{"compound": "LaAgSn", "space_group": "P-6m2", "method": "r²SCAN", "plasma frequency [eV]": 3.26, "Fermi velocity v_F (rms) [×10⁵ m/s]": 3.88, "ρλ [×10⁻¹⁶ Ω m²]": 20.1, "lowest free-carrier plasma energy [eV]": 2.54, "largest intraband plasma frequency [eV]": 4.36, "ρ_0λ along the best axis [×10⁻¹⁶ Ω m²]": 10.7}